Q: What does PET-OMat-S (machine-learned potential) give for WTe₂F (space group R3̄m) (remark: without LO-TO splitting)?
A: The top zone-centre optical mode is 188 cm^-1.

Task: estimate the HISS result for LaRuSi₂ (space group Cmcm) (cell parameters taken from LaFeSi₂).
Answer: density of states within about 0.2 eV of the Fermi energy 0.348 states/eV per atom

Q: What does PBEsol give for SrTaNO₂ (space group Pmc2₁) (-2% [010] uniaxial strain)?
A: The calculated minimum direct band gap is 1.095 eV.
In the lab, unstrained SrTaNO2 (I4/mcm) shows an optical gap of 2.1 eV (powder, diffuse reflectance onset).

Q: What does MACE-MPA-0 (machine-learned potential) give for KBa₂BiO₅ (space group Immm)?
A: The wavenumber of the lowest-lying optical phonon at the Brillouin zone centre (negative if imaginary) is -71.10 cm^-1.

Task: estimate the PBEsol result for Ti₃Sb (space group Cmcm).
Answer: density of states within about 0.2 eV of the Fermi energy 1.141 states/eV per atom

Task: estimate the r2SCAN+D3(BJ) result for C₁₂H₁₆CdN₂O₈ (space group C2/m) (4.5 GPa).
Answer: longest C–neighbour distance in the first coordination sphere 1.481 Å and ΔV/V0 -14.16 %

Task: estimate the r2SCAN result for Zn₃N₂ (space group Fmmm).
Answer: volume 11.7 Å³ per atom

Task: estimate the MACE-MPA-0 (machine-learned potential) result for W5SiN6 (space group P3m1).
Answer: volume 11.5 Å³ per atom